Calculated properties

Q: What does r²SCAN give for rhombohedral Nb₂Ti₂C₃Cl₂ (R3m)?
A: The relative spread of the superconducting gap over the Fermi surface (r2SCAN, with any SOC correction) is 88 %, the clean-limit London penetration depth (r2SCAN, with any spin-orbit correction) is 86 nm, the intrinsic coherence length ξ0 (r²SCAN, SOC-corrected where applicable) is 327 nm, the λep⟨(ħω)²⟩ in r²SCAN, including any correction for spin–orbit coupling is 796 meV² and the logarithmic average phonon frequency ω_log in r2SCAN, including any spin-orbit correction is 32.3 meV.

Q: What does r²SCAN give for rhombohedral zirconium titanium nitride (ZrTi₃N₃) (R3m)?
A: The relative spread of the superconducting gap over the Fermi surface (r2SCAN, with any SOC correction) is 57 %, the clean-limit London penetration depth (r2SCAN, with any spin-orbit correction) is 66 nm, the intrinsic coherence length ξ0 (r²SCAN, SOC-corrected where applicable) is 102 nm, the λep⟨(ħω)²⟩ in r²SCAN, including any correction for spin–orbit coupling is 932 meV² and the logarithmically averaged phonon energy ħω_log is 33.5 meV.

Task: estimate the r²SCAN result for rhombohedral titanium vanadium carbide (Ti₂V₃C₅) (R3̄m).
Answer: relative spread of the superconducting gap over the Fermi surface (r2SCAN, with any SOC correction) 78 %, clean-limit London penetration depth (r2SCAN, with any spin-orbit correction) 63 nm, intrinsic coherence length ξ0 (r²SCAN, SOC-corrected where applicable) 42 nm, λep⟨(ħω)²⟩ in r²SCAN, including any correction for spin–orbit coupling 1229 meV² and logarithmic average phonon frequency ω_log in r2SCAN, including any spin-orbit correction 32.6 meV

Q: What does r²SCAN give for trigonal indium oxide (In₃O) (P3̄m1)?
A: The relative spread of the superconducting gap over the Fermi surface (r2SCAN, with any SOC correction) is 92 %, the clean-limit London penetration depth (r2SCAN, with any spin-orbit correction) is 41 nm, the intrinsic coherence length ξ0 (r²SCAN, SOC-corrected where applicable) is 286 nm, the λep⟨(ħω)²⟩ in r²SCAN, including any correction for spin–orbit coupling is 92 meV² and the logarithmic average phonon frequency ω_log in r2SCAN, including any spin-orbit correction is 6.4 meV.

Q: What does r²SCAN give for monoclinic yttrium carbide (YC) (C2/m)?
A: The relative spread of the superconducting gap over the Fermi surface (r2SCAN, with any SOC correction) is 105 %, the clean-limit London penetration depth (r2SCAN, with any spin-orbit correction) is 81 nm, the intrinsic coherence length ξ0 (r²SCAN, SOC-corrected where applicable) is 106 nm, the λep⟨(ħω)²⟩ in r²SCAN, including any correction for spin–orbit coupling is 754 meV² and the logarithmic average phonon frequency ω_log in r2SCAN, including any spin-orbit correction is 21.0 meV.

Task: estimate the r²SCAN result for orthorhombic Ti₂BN (Cmcm).
Answer: relative spread of the superconducting gap over the Fermi surface (r2SCAN, with any SOC correction) 251 %, London penetration depth λL in the clean limit 61 nm, intrinsic coherence length ξ0 (r²SCAN, SOC-corrected where applicable) 1173 nm, λep⟨(ħω)²⟩ in r²SCAN, including any correction for spin–orbit coupling 760 meV² and logarithmic average phonon frequency ω_log in r2SCAN, including any spin-orbit correction 34.9 meV

Q: What does r²SCAN give for cubic scandium zirconium nitride (ScZr₆N₈) (Fm3̄m)?
A: The relative spread of the superconducting gap over the Fermi surface (r2SCAN, with any SOC correction) is 19 %, the clean-limit London penetration depth (r2SCAN, with any spin-orbit correction) is 44 nm, the intrinsic coherence length ξ0 (r²SCAN, SOC-corrected where applicable) is 478 nm, the λep⟨(ħω)²⟩ in r²SCAN, including any correction for spin–orbit coupling is 975 meV², the logarithmic average phonon frequency ω_log in r2SCAN, including any spin-orbit correction is 36.7 meV and the thermodynamic critical field Hc at 0 K is 12 mT.

Q: What does r²SCAN give for ZrNb2C3 (C2/m)?
A: The relative spread of the superconducting gap over the Fermi surface (r2SCAN, with any SOC correction) is 24 %, the clean-limit London penetration depth (r2SCAN, with any spin-orbit correction) is 49 nm, the intrinsic coherence length ξ0 (r²SCAN, SOC-corrected where applicable) is 60 nm, the λep⟨(ħω)²⟩ in r²SCAN, including any correction for spin–orbit coupling is 1263 meV² and the logarithmic average phonon frequency ω_log in r2SCAN, including any spin-orbit correction is 28.6 meV.

Task: estimate the r²SCAN result for cubic scandium zirconium nitride (ScZr₃N₄) (Pm3̄m).
Answer: relative spread of the superconducting gap over the Fermi surface (r2SCAN, with any SOC correction) 58 %, clean-limit London penetration depth (r2SCAN, with any spin-orbit correction) 32 nm, intrinsic coherence length ξ0 (r²SCAN, SOC-corrected where applicable) 150 nm, λep⟨(ħω)²⟩ in r²SCAN, including any correction for spin–orbit coupling 1085 meV² and logarithmically averaged phonon energy ħω_log 34.7 meV

Task: estimate the r²SCAN result for tetragonal Mo₅Si₃.
Answer: relative spread of the superconducting gap over the Fermi surface (r2SCAN, with any SOC correction) 40 %, clean-limit London penetration depth (r2SCAN, with any spin-orbit correction) 70 nm, intrinsic coherence length ξ0 (r²SCAN, SOC-corrected where applicable) 259 nm, product λ⟨ω²⟩ of EPC constant and mean square phonon frequency 299 meV² and logarithmic average phonon frequency ω_log in r2SCAN, including any spin-orbit correction 22.0 meV

Q: What does r²SCAN give for cubic niobium oxide (NbO) (Pm3̄m)?
A: The relative spread of the superconducting gap over the Fermi surface (r2SCAN, with any SOC correction) is 103 %, the clean-limit London penetration depth (r2SCAN, with any spin-orbit correction) is 45 nm, the intrinsic coherence length ξ0 (r²SCAN, SOC-corrected where applicable) is 242 nm, the λep⟨(ħω)²⟩ in r²SCAN, including any correction for spin–orbit coupling is 476 meV² and the logarithmic average phonon frequency ω_log in r2SCAN, including any spin-orbit correction is 24.8 meV.

Task: estimate the r²SCAN result for Sc5S4Cl2 (P3m1).
Answer: relative spread of the superconducting gap over the Fermi surface (r2SCAN, with any SOC correction) 72 %, clean-limit London penetration depth (r2SCAN, with any spin-orbit correction) 75 nm, intrinsic coherence length ξ0 (r²SCAN, SOC-corrected where applicable) 48 nm, λep⟨(ħω)²⟩ in r²SCAN, including any correction for spin–orbit coupling 338 meV² and logarithmic average phonon frequency ω_log in r2SCAN, including any spin-orbit correction 17.2 meV

Q: What does r²SCAN give for orthorhombic Zr₄Nb₄Ni intermetallic (Cmc2₁)?
A: The relative spread of the superconducting gap over the Fermi surface (r2SCAN, with any SOC correction) is 31 %, the clean-limit London penetration depth (r2SCAN, with any spin-orbit correction) is 94 nm, the ξ0 (clean limit) is 17 nm, the λep⟨(ħω)²⟩ in r²SCAN, including any correction for spin–orbit coupling is 226 meV² and the logarithmic average phonon frequency ω_log in r2SCAN, including any spin-orbit correction is 11.9 meV.

Q: What does r²SCAN give for Nb2MoSe (P4mm)?
A: The relative spread of the superconducting gap over the Fermi surface (r2SCAN, with any SOC correction) is 83 %, the clean-limit London penetration depth (r2SCAN, with any spin-orbit correction) is 96 nm, the intrinsic coherence length ξ0 (r²SCAN, SOC-corrected where applicable) is 20 nm, the λep⟨(ħω)²⟩ in r²SCAN, including any correction for spin–orbit coupling is 288 meV² and the logarithmic average phonon frequency ω_log in r2SCAN, including any spin-orbit correction is 14.1 meV.

Task: estimate the r²SCAN result for cubic Ti₈CN₇ (Fm3̄m).
Answer: relative spread of the superconducting gap over the Fermi surface (r2SCAN, with any SOC correction) 39 %, clean-limit London penetration depth (r2SCAN, with any spin-orbit correction) 42 nm, intrinsic coherence length ξ0 (r²SCAN, SOC-corrected where applicable) 66 nm, λep⟨(ħω)²⟩ in r²SCAN, including any correction for spin–orbit coupling 1225 meV² and logarithmic average phonon frequency ω_log in r2SCAN, including any spin-orbit correction 35.8 meV

Q: What does r²SCAN give for rhombohedral vanadium molybdenum carbide (VMo₂C₂) (R3̄m)?
A: The relative spread of the superconducting gap over the Fermi surface (r2SCAN, with any SOC correction) is 50 %, the clean-limit London penetration depth (r2SCAN, with any spin-orbit correction) is 50 nm, the intrinsic coherence length ξ0 (r²SCAN, SOC-corrected where applicable) is 59 nm, the λep⟨(ħω)²⟩ in r²SCAN, including any correction for spin–orbit coupling is 862 meV² and the logarithmically averaged phonon energy ħω_log is 25.3 meV.